We ran VASP (PBEsol) on Al-doped 4H-SiC (10^18.7 cm⁻³) grown at 1600 °C with an anion share of 0.7 and found that its common logarithm of the number of holes per cubic centimeter is 17.99, its log10(compensating charge concentration [cm^-3]) is 13.03 and its μ − μ_sat is -0.888 eV.